rhombohedral CGeSiZr (R3m); PBE; density of states at the Fermi level 0.302 states/eV per atom; mean Fermi velocity 4.867 10⁵ m/s
monoclinic ordered Sn₀.₅Ge₀.₅ (C2/m); PBEsol; density of states at the Fermi level 0.473 states/eV per atom; shear modulus (Hill average) 26.35 GPa; Young's modulus (Hill average) 69.53 GPa
hexagonal AlTaW (P6̄m2); r²SCAN; density of states at the Fermi level 0.536 states/eV per atom; mean Fermi velocity 5.039 10⁵ m/s
tetragonal AuC₂GaMn₆ (P4/mmm), +0.5% biaxial strain in the (100) plane; PBE; density of states at the Fermi level 0.614 states/eV per atom; spin polarisation near the Fermi level -54.51 %; largest spin moment on one atom 2.686 μB; energy relative to the unstrained cell 0.526 meV/atom; mean in-plane stress, positive in tension 1.461 GPa
tetragonal C₂CuFe₇ (P4/mmm), -1.5% biaxial strain in the (001) plane; PBEsol; density of states at the Fermi level 0.552 states/eV per atom; spin polarisation near the Fermi level -28.04 %; largest spin moment on one atom 2.965 μB
rhombohedral COV₂ (R3̄m), at 6 GPa; LDA; density of states at the Fermi level 0.486 states/eV per atom; mean Fermi velocity 4.555 10⁵ m/s
trigonal Ga₂NP (P3m1), +1.5% biaxial strain in the (0001) plane; r²SCAN+rVV10; density of states at the Fermi level 0.068 states/eV per atom
hexagonal MnS (P6₃/mmc); LDA (remark: not the ground state); density of states at the Fermi level 0.570 states/eV per atom; spin polarisation near the Fermi level -19.82 %; largest spin moment on one atom 1.731 μB [expt.: MnS (α, Fm-3m): ordered moment = 5 μB (for Mn, 4.2 K)]
rhombohedral C₂LuNb (R3̄m); PBEsol; density of states at the Fermi level 0.167 states/eV per atom; mean Fermi velocity 5.214 10⁵ m/s
Cu3Au-type InPt₃, +1.6% biaxial strain in the (111) plane; PBE; density of states at the Fermi level 0.863 states/eV per atom; mean Fermi velocity 3.692 10⁵ m/s; energy relative to the unstrained cell 8.054 meV/atom; mean in-plane stress, positive in tension 4.597 GPa
dhcp Al; PBE (remark: doubtful); density of states at the Fermi level 0.391 states/eV per atom; mean Fermi velocity 11.81 10⁵ m/s
cubic Co₂Zr (Fd3̄m); WC; density of states at the Fermi level 1.269 states/eV per atom
NTi, +2% uniaxial strain along [001]; LDA; density of states at the Fermi level 0.399 states/eV per atom; mean Fermi velocity 7.440 10⁵ m/s; energy relative to the unstrained cell 7.083 meV/atom; uniaxial stress, positive in tension 11.68 GPa
hexagonal Au₃Mg (P6₃/mmc); PBE+D3(BJ) (remark: doubtful); density of states at the Fermi level 0.246 states/eV per atom
cubic Ca₂O₆TaTi (Fm3̄m); r²SCAN; density of states at the Fermi level 0.207 states/eV per atom
tetragonal CdO₂Pb (P4/mmm); r²SCAN; density of states at the Fermi level 0.064 states/eV per atom
rhombohedral ordered Ta₀.₅Nb₀.₅Si (R3̄m); revPBE; density of states at the Fermi level 0.599 states/eV per atom; mean Fermi velocity 5.618 10⁵ m/s
trigonal NbS₂Te₂W (P3m1), on the lattice of WVS2Te2; r²SCAN+rVV10; density of states at the Fermi level 0.873 states/eV per atom
trigonal BP₂Sc (P3m1); PBEsol; density of states at the Fermi level 0.612 states/eV per atom; mean Fermi velocity 2.585 10⁵ m/s
orthorhombic ordered Hf₀.₅Ti₀.₅C (Pmmn); PBE; density of states at the Fermi level 0.148 states/eV per atom
NiAs-type PtSn, +1% uniaxial strain along [11-20]; WC; density of states at the Fermi level 0.387 states/eV per atom; mean Fermi velocity 9.374 10⁵ m/s
WC-type VN (P-6m2); PBE; density of states at the Fermi level 0.136 states/eV per atom
cubic LiMoTa₂ (Fm3̄m); PBEsol; density of states at the Fermi level 0.834 states/eV per atom; shear modulus (Hill average) 41.27 GPa; Young's modulus (Hill average) 114.7 GPa; elastic constant C11 229.7 GPa; elastic constant C12 144.8 GPa; elastic constant C44 40.51 GPa
trigonal Cd₃S₂Se (P3̄m1); PBEsol; density of states at the Fermi level 0.107 states/eV per atom